LAK on r2SCAN geometries predicts that a Ga atom (neighbours O at 1.82, 1.85, 1.87 and 1.91 Å; nearest metal Ga at 3.04 Å; 4.22 Å from the defect) at an O vacancy (charge +1; the missing O was bonded to 1 In and 2 Ga; nearest metals Ga at 2.2 Å, In at 2.3 Å, Ga at 2.9 Å, In at 2.9 Å and Zn at 3.6 Å) in amorphous InGaZnO4 (remark: a learned potential made the glass; this form is never the stable one in HSE06) has a net s spin on the atom (in its PAW sphere) of 0.003 electrons, a net p spin on the atom (in its PAW sphere) of 0.004 electrons and a net d spin on the atom (in its PAW sphere) of 0.001 electrons.